| Crystal | Symmetry | Theory | Hafnium 5d density of states at the Fermi energy per eV per hafnium atom | Ruthenium 4d density of states at the Fermi energy per eV per ruthenium atom | Nitrogen 2p density of states at the Fermi energy per eV per nitrogen atom |
|---|---|---|---|---|---|
| Hf$_{6}$RuN | P$\bar{1}$, No. 2 | r²SCAN | 0.47 | 0.19 | 0.051 |